Calculations on the (110) surface of Sn2SbAs3 (I4/mmm) with r2SCAN+rVV10 yield a surface formation energy of 0.5 J m⁻².